AuInSe2 (P3m1)
functional: revPBE
remark: doubtful: it includes the strain energy of another functional's geometry
heat of formation: -0.27 eV atom⁻¹